gas-phase dissociation SnMe2(CF3)⁻ → SnMe(CF3)⁻ + CH3
functional: ωB97M-V//ωB97X-D3(BJ)
remark: not checked against measurements
0 K dissociation energy: 2.50 eV

stack of monoclinic HfO2(001) between Ti3AlC(001) electrodes, at interface 2
functional: LAK
remark: one small model of the interface; the same calculation in HSE06 failed its lab check
oxide conduction band minimum relative to the Fermi level: 0.70 eV

non-crystalline SiO2 with 4.1 surface OH groups per square nanometer, reaction O-H* + HfCl4 → O-HfCl3* + HCl at a full inhibitor layer of (3-aminopropyl)triethoxysilane (bound by APTES + H* → SiC7H18NO2* + C2H6O; 1.4 per nm²), 1.45 nm² supercell, gas pressure 10 Pa
functional: transition-state theory on r²SCAN+rVV10
remark: not checked against measurements; from a constrained structure, not a true saddle; one patch of a glass that a learned potential made; the products lie above the transition state; the slab has a lower form; with estimated vibrations
activation energy of the reaction from the adsorbed state, from the local Arrhenius slope at 250 °C: 0.06 eV
log₁₀ of the Arrhenius prefactor for the surface reaction starting from the adsorbed state, in s⁻¹, at 250 °C: 13.1
decadic logarithm of the rate coefficient in s⁻¹ for reaction out of the adsorbed state at 250 °C: 12.5
log10 of the reaction probability at 250 °C: 0.0

MoO2(NH2)Cl* dissociation to MoO2Cl* + NH2* on β-Mo2N(001) (Mo/N termination)
functional: optB88-vdW//rev-vdW-DF2
remark: the same calculation in rev-vdW-DF2 missed its lab check
activation energy from the adsorbed reactant: 0.90 eV

the aqueous cleavage of the Si-O bond of Si(OSiH3)2(OCH3)-OSiH3 (a cluster model of SiO2) by water, 3 further explicit waters, in pure water, associative path
functional: r²SCAN-D4/SMD//B3LYP-D4
remark: this method missed its lab check; in ωB97M-V/SMD it lies below a neighboring minimum, so is no barrier from that side
G_rel of the 2nd TS (H transfer, 25 °C, reference: reactants at infinite separation): 70.1 kJ/mol
ΔG‡ for H transfer via TS3 measured from the separated reactants at 25 °C: 66.6 kJ/mol
ΔG‡ of TS4 (Si–O bond scission) measured from the separated reactants at 25 °C: 70.2 kJ/mol

zincblende SiGe, boron-on-germanium substitution next to a missing silicon atom, ordered compound, not a random alloy, M_tot(q = +1) = 0 μB, M_tot(q = 0) = 1 μB
functional: r2SCAN
remark: one charge would lose its carrier to a band; such energies were too low in their lab check
vertical emission energy for radiative capture of an electron by the defect in charge state +1: 0.73 eV

tetragonal tungsten disilicide [No. 139], suspended (110)-oriented film, 1.82 nm in thickness,, 8 ML thick
functional: PBEsol on rescaled r²SCAN geometries
remark: not checked against measurements
E − E_bulk per atom at 0 K: 0.236 eV/atom
effective surface energy γ_eff at 0 K (excess energy per nominal area): 2.57 J m-2

clean Ru(0001), reaction [C7H5O]* + HfCp(NMe2)3 → NMe2* + [C7H5O]Hf(C5H5)(NMe2)2* (HfCp(NMe2)3 = (cyclopentadienyl)tris(dimethylamido)hafnium) at a full inhibitor layer of benzaldehyde (bound by benzaldehyde → C7H5O* + ½ H2; 2.5 per nm²), less one molecule per cell,, 1.57 nm² supercell
functional: rev-vdW-DF2//r²SCAN+rVV10
remark: not checked against measurements
E(adsorbed products) − E(separated reactants): -1.12 eV

gas-phase dissociative electron attachment e⁻ + SnHMe → SnMe + H⁻
functional: B2GP-PLYP-D3(BJ)//ωB97X-D3(BJ)
remark: not checked against measurements
0 K thermochemical threshold energy: 1.99 eV

argutite (germanium dioxide), arsenic-on-germanium substitution next to a missing oxygen atom, lowest-energy configuration for each charge state
functional: HSE06
remark: the pair may not be bound; not checked against measurements
Ω_rel for q = +3 with E_F at the valence-band maximum: 5.4 Å3
relaxation volume ΔV_rel of the +3 charge state, Fermi energy at the conduction band edge: 30.7 Å3
change in formation energy per unit tensile biaxial strain in the (001) plane for charge state +3 with the Fermi level at the valence band maximum: -132 meV/%
dE^f/dε under [100] uniaxial tension, charge state +3, E_F = E_V: -36 meV/%

baddeleyite (zirconia), tellurium-on-oxygen substitution, at the O site with 3 Zr neighbors (average distance 2.09 Å), spin moment 1 μB in the +1 charge state and 0 μB in the 0 charge state
functional: HSE06
remark: it has rearranged away from the named sites; one charge is never the lowest (negative U); such energies were too low in their lab check
vertical emission energy for radiative capture of an electron by the defect in charge state +1: 1.53 eV
vertical absorption energy for exciting an electron from the defect at charge 0 to the conduction band: 3.59 eV

rhombohedral indium gallium zinc oxide [No. 160], gadolinium-on-indium substitution, Δμ_i = 0 for all elements, relative to the elemental phases
functional: rev-vdW-DF2 with HSE06 band edges
remark: the guest's 4f shell is frozen; not checked against measurements
formation energy with the Fermi level at midgap: -4.16 eV
thermodynamically stable charge state at E_F = E_VBM + E_g/2: 0.00 e

RhCl(PF3)2* → RhCl(PF3)* + PF3* on Rh(111) precovered with 5.1 H atoms/nm², surface cell area 1.57 nm²
functional: r²SCAN+rVV10//rev-vdW-DF2
remark: the same calculation in rev-vdW-DF2 missed its lab check on clean surfaces' barriers; it may split as it lands; the slab's lower magnetic state isn't used
activation energy from the adsorbed reactant: 0.31 eV

the reaction Si2H6* + Br* → SiH3SiH2* + HBr* on Si-terminated TiSi(210) (axes b < c < a)
functional: optB88-vdW//rev-vdW-DF2
remark: not checked against measurements; an adsorbate has partly split
reaction energy with each species adsorbed separately: 1.06 eV

near-interfacial O_i defect in an a-Al2O3/a-InGa3Zn2O8 stack, 1.2 Å into the amorphous Al2O3 from interface 2, bonded to 1 Ga + 1 O + 1 Zn at charge +2, bonded to 2 Al + 1 Zn at charge -2
functional: HSE06
remark: one site in one model; its depth differs with its charge
net spin magnetic moment in charge state +2: 0.00 μB
nearest-neighbor distance of the O atom, to O, charge state +2: 1.379 Å
intrinsic atomic orbital charge, O atom, q = +2: -0.49 e

AlN(0001), with OH on three in four of the top Al atoms and H2O on the rest, etch step *Al + *OH + HF(g) + NH3(g) → *Al-F + H2O(g) + NH3(g) (HF turning OH into H2O, with NH3 as the proton's relay), 1.00 nm² cell
functional: transition-state theory on RPBE//r²SCAN+rVV10
remark: not checked against measurements; a barrierless path may exist; a higher saddle may lie on the way; other bonds change too; the polar slab has an unscreened field; the products lie above the transition state; the saddle covers only a later part of the step; the surface is metastable, as it has a lower form
log10 of the barrier-crossing rate constant in s⁻¹ from the path's initial state at 25 °C: -2.2
log10 of the barrier-crossing rate constant in s⁻¹ from the path's initial state at 250 °C: 4.5
log10 of the barrier-crossing rate constant in s⁻¹ from the path's initial state at 600 °C: 8.1

rutile-structured TiO2 with Ti-site Sn substitution (1 in 8 f.u.), (110) film coherently strained to MoO2, space group Cm, axes of the ideal rutile cell with a ≤ b
functional: LDA
remark: the same calculation in r2SCAN+rVV10 missed its lab check; the cell is polar, so this may be a frozen ferroelectric's response; r2SCAN+rVV10 missed a lab check of how strain shifts anatase's soft mode; undoped rutile TiO2 comes out much too soft
soft-mode frequency along the a axis: 80 1/cm
b-axis soft-mode frequency: 80 1/cm
soft-mode wavenumber along c: 138 1/cm
fractional soft-mode contribution to ε_ion along a: 0.11
soft-mode share of the b-axis lattice permittivity: 0.11
soft-mode fraction of the ionic dielectric constant along c: 0.26

Si(111) with a monolayer of H (one on each outermost Si atom), etch step (*Si)SiHCl2 + HF(g) → *SiH + SiHCl2F(g) (HF breaking the last Si-Si back bond), 1.15 nm² surface cell
functional: transition-state theory on HSE06-D3(BJ)//r²SCAN+rVV10 with a ωB97M-V cluster correction
remark: r2SCAN+rVV10 missed its lab check on barriers
common logarithm of the rate in s⁻¹ per empty site for crossing the barrier from the gas at 1 Torr and 25 °C: -21.6
common logarithm of the rate in s⁻¹ per empty site for crossing the barrier from the gas at 1 Torr and 250 °C: -11.2
common logarithm of the rate in s⁻¹ per empty site for crossing the barrier from the gas at 1 Torr and 600 °C: -5.5
log10 of the forward rate constant (s⁻¹) at 25 °C, starting from the adsorbed reactant: -15.2
log10 of the forward rate constant (s⁻¹) at 250 °C, starting from the adsorbed reactant: -3.8

the reaction MoOF4* + SiH3* → MoOF3* + SiH3F* on Mo(110)
functional: RPBE//rev-vdW-DF2
activation energy relative to the separately adsorbed reactants: 0.51 eV

wurtzite ZnO [P63mc], Cu on Zn's site next to a vacancy of O, in its lowest form at each charge
functional: HSE06
remark: not checked against measurements
(+/2+) defect level above the top of the valence band: 1.62 eV
pressure coefficient of ε(+2/+1) − E_V: -13 meV/GPa
pressure derivative of the (+2/+1) level depth below the conduction-band minimum: 29 meV/GPa

3-atom palladium cluster supported on hydroxylated α-Al2O3(0001) bearing 15.3 bridging OH per square nanometre, lowest-energy structure found, unreacted with the surface
functional: rev-vdW-DF2
remark: the same calculation in r2SCAN+rVV10 missed its lab check
energy released per atom when isolated adatoms aggregate into the cluster (positive if exothermic): 0.59 eV
single-atom removal energy, referenced to an isolated adatom on the surface: 1.62 eV
per-atom energy with the bulk metal as zero: 2.22 eV
average energy per atom needed to remove all atoms of the cluster from the surface to vacuum as free atoms: 1.81 eV

short-circuited capacitor of tetragonal P4mm BaTiO3(001) with Ir-terminated IrAl(001) electrodes, 16 cation planes thick, ending in TiO2 below and BaO above, CsCl-type IrAl strained to fit the film, abrupt single-domain model, polarized toward the top interface, planes counted from the interface that the polarization points away from
functional: r²SCAN+rVV10
remark: not checked against measurements; the electrode is strained by up to 6.2%
out-of-plane polar displacement of cations relative to anions in cation layer 7: 0.16 Å
out-of-plane polar displacement of cations relative to anions in cation layer 8: 0.14 Å
out-of-plane polar displacement of cations relative to anions in cation layer 9: 0.16 Å
out-of-plane polar displacement of cations relative to anions in cation layer 10: 0.14 Å
out-of-plane polar displacement of cations relative to anions in cation layer 11: 0.16 Å
out-of-plane polar displacement of cations relative to anions in cation layer 12: 0.14 Å

a shorted capacitor of wurtzite AlN (0001) between Al(001) electrodes, 8 cation planes thick, fcc Al strained to fit the film, abrupt single-domain model
functional: r²SCAN+rVV10
remark: this method missed its lab check; an electrode reconstructed; includes any change in the interface's bonding
electron barrier change ΔΦ_n upon polarization switching (away from the electrode minus toward it): -0.04 eV
ferroelectric modulation of the electron barrier height after scaling to a thick film (polarisation away from minus towards the electrode): -0.04 eV
λ_eff of the electrode/film interface: -0.001 Å

antipolar Pbca phase of HfO2, epitaxial constraint: polar phase (011), biaxial strain -2%, orientation chosen by lowest energy for this phase
functional: PBEsol
remark: not checked against measurements
ΔE vs. polar Pca21 film: -20.5 meV per formula unit

polar Pca2₁ phase of HfO2 with 3.12 cat.% Sr and compensating vacancies on 1.56% of O sites, (111)-oriented film at 0% epitaxial strain, biaxial, one Hf31SrO63 special quasirandom structure, uniform switching in which polar layers become spacers and vice versa
functional: PBEsol
remark: not checked against measurements; another path to the same state is lower
polarisation switching barrier: 84.0 meV per formula unit

InP (space group F-43m) doped with 7.3×10²⁰ cm⁻³ Sn occupying 3.7% of the In sublattice, neutral dopant repeated periodically, cell clamped at the dopant-free r2SCAN+rVV10 lattice, SO coupling ignored
functional: HSE06 on r²SCAN geometries
remark: not checked against measurements; one dopant per cell can't show mixed charge states
free-electron density normalized to the dopant density (n/N_dop): 1

rutile titanium dioxide, silicon-on-titanium substitution
functional: HSE06
remark: the host's gap is unsure
(0/2+) defect level above the top of the valence band: 0.64 eV
(0/2+) defect level below the bottom of the conduction band: 2.77 eV

gaseous Nb(O)H⁻, quartet, anion of: hydridooxoniobium
functional: r²SCAN-D4//ωB97X-D3(BJ)
remark: the doublet is spin-contaminated, so the true gap may differ much; a ground state's spin is unsure
electronic energy difference E(doublet) − E(quartet): 0.14 eV

bixbyite In2O3 [Ia-3], Mg on In's site, charge 0, spin 1/2, on the In site with 6 O at a mean 2.19 Å, about C2 symmetry, nucleus: Mg with 6 O at 2.09 to 2.17 Å, part of the defect, 2.09 Å from the atom with the most spin
functional: PBEsol on HSE06 geometries
remark: a lower, rearranged state exists; the sign means little, as η is near 1
magnesium-25 quadrupole coupling constant eQV_zz/h: 4.02 MHz

gaseous CuH(dmap), name: (1-dimethylamino-2-propoxo)hydridocopper
functional: ωB97X-D3(BJ)
central atom–ligand distance d(Cu–H): 1.518 Å
Cu–O distance: 1.830 Å
Cu–N distance: 2.047 Å
H–Cu–N angle: 104 deg
H–Cu–O angle: 168 deg
N–Cu–O angle: 88 deg

electron-impact ion-pair formation from gas-phase Pt(CO)2(PH3) producing Pt(CO)2⁻ and PH3⁺
functional: r²SCAN-D4//ωB97X-D3(BJ)
remark: not checked against measurements
0 K thermochemical threshold energy: 9.52 eV

the reaction Ti(N(CH3)2)2CpN* → Ti(N(CH3)2)CpN* + N(CH3)2* on N/Ti-terminated TiN(100)
functional: harmonic transition-state theory on r²SCAN+rVV10//rev-vdW-DF2
remark: the same calculation in rev-vdW-DF2 missed its lab check on barriers; the saddle has no imaginary mode on a rigid slab; the barrier may be too low, as DFT didn't follow the whole path
log₁₀ of the forward rate constant k_f (s⁻¹) at 200 °C: 7.0
log₁₀ of the forward rate constant k_f (s⁻¹) at 300 °C: 8.0
log₁₀ of the forward rate constant k_f (s⁻¹) at 400 °C: 8.7
log10 of the backward rate constant in site⁻¹ s⁻¹ at 300 °C and unit coverages: 2.0